Calculated properties

PBEsol run on C interstitial at the asymmetric Σ27 (1 -4 1)/(-11 -4 5) grain boundary in fcc Cu (35.4° misorientation), site ranked 3 of 65 by stability with a machine-learned interatomic potential (1 = most stable), 1.23 solute atoms/nm² (remark: not checked against measurements) finished: solute energy relative to that at its most favourable site in bulk Cu (negative values indicate a segregation tendency) = -0.88 eV